Within PBE, the intermetallic Ru<sub>2</sub>PtNi (010) surface (Cm) (8.0 Å thick film) is found to have a vacuum work function of 4.5 eV.
Br replacing S (site 2 of 2) in α-NaS (8.33% Br-doped) was studied in PBE, where its length of lattice vector a equals 7.680 Å, its c equals 5.420 Å, its average distance from the impurity site to its closest neighbour equals 2.895 Å and its volumetric strain based on volume per atom equals 0.922 %.
the intermetallic Co<sub>2</sub>Cu<sub>3</sub> (001) surface (Immm) (18.4 Å thick film) was studied in PBEsol, where its nearest-neighbor distance averaged over all atoms equals 2.411 Å, its slab thickness d between the centres of the outermost atoms equals 17.07 Å and its smallest interatomic separation equals 2.337 Å.
Within HSE06, the Ge1 O2 (100) surface (P4<sub>3</sub>2<sub>1</sub>2) (5.0 Å thick film) is found to have a theoretical band-gap energy of 5.3 eV. When bulk Ge1 O2 (amorphous) is measured, the optical gap is 5.6 eV (absorption edge, fused glass).